Compound  Symmetry  Functional  Result  experiment
rhombohedral CrBr3  -  HSEsol  maximum Gamma-point phonon wavenumber with the LO-TO correction 328 1/cm  -
dwornikite (NiSO4·H2O)  -  PBEsol  elastic modulus C33 101 GPa; elastic modulus C44 37.4 GPa; elastic modulus C66 30.5 GPa  -
CeN  Fm-3m  SCAN  spin magnetic moment of Ce 0.56 Bohr magnetons  -
rock-salt KF  -  RPBE  maximum Gamma-point phonon wavenumber with the LO-TO correction 281 1/cm; longitudinal optical phonon frequency at the Γ point 281 1/cm  zone-centre LO phonon = 326 cm⁻¹ (cubic)